Computed values

gas-phase ion-pair formation e⁻ + SbH2(SMe) → SbH2⁻ + SMe⁺ (rearranged) + e⁻ / PBE0-D3(BJ)//ωB97X-D3(BJ) (remark: not checked against measurements) / thermochemical threshold energy at 0 K 9.06 eV
amorphous InGaO_x (In/Ga = 1/5), Ga atom (bonded to 4 O; 3.12 Å from the defect) at an O vacancy with two H 4.2 and 7.2 Å away (charge +2; as one H on metal and a hydroxyl; the missing O was bonded to 3 Ga; the metals nearest to the vacant site are Ga at 1.9 Å, Ga at 2.2 Å, Ga at 2.3 Å, Ga at 3.0 Å and Ga at 3.0 Å) / LAK on r2SCAN geometries (remark: such values missed their lab check; a learned potential made the glass) / quadrupole coupling C_Q of ⁷¹Ga 20.2 MHz